At the r2SCAN with a full core hole level, a hydroxyl's O at interstitial H (charge +1) in amorphous In-Ga-Zn oxide (In:Ga:Zn = 1:1:4) (remark: such values missed their lab check; a learned potential made the glass; most sites include a lasting rearrangement of the glass) shows a standard deviation (1σ) of the O K-edge absorption centroid shift over 23 sites of 0.23 eV, a first-moment (centroid) shift ΔE of the O K-edge absorption versus the same atom in the defect-free host, mean for the 4 sites coordinated to 1 Ga and 2 Zn of 0.92 eV, a first-moment (centroid) shift ΔE of the O K-edge absorption versus the same atom in the defect-free host, mean for the 6 sites coordinated to 1 In and 2 Zn of 1.04 eV and an O K-edge XAS centroid shift versus the same atom in the defect-free cell, averaged over 5 sites with 3 Zn neighbours of 0.74 eV.